DFT results

Task: estimate the BLYP result for K4MnTe4Zn (I222) (remark: doubtful: it includes the strain energy of another functional's geometry).
Answer: energy of mixing from K2MnTe2 and K2ZnTe2 in the C2/c structure -5.224 meV/atom

Task: estimate the WC result for the (11-20) surface of KCaCO3F (P-6m2) (7.7 Å film) (remark: doubtful: it includes the strain energy of another functional's geometry).
Answer: surface energy 0.5 J/m2

Q: What does MACE-MPA-0 (machine-learned potential) give for Ta3NbN4 (Pm)?
A: The formation energy is -0.9 eV/atom.

Q: What does PBE+D3(BJ) give for a sheet of In2SeS (Cm) (1 layer) (remark: doubtful)?
A: The hole mass (harmonic mean over directions) is 3.810 m_e.